DFT results

## W2MoSe4Te2 (P3m1), +1.5% isotropic strain within the (0001) plane
DFT-LDA results
volume: 22.2 Å³/atom